compound	system	theory	Pd–C distance (center to ligand) [Å]	θ(C–Pd–C) [°]
gaseous Pd(CO)3	name: tricarbonylpalladium	ωB97X-D3(BJ)	1.987	120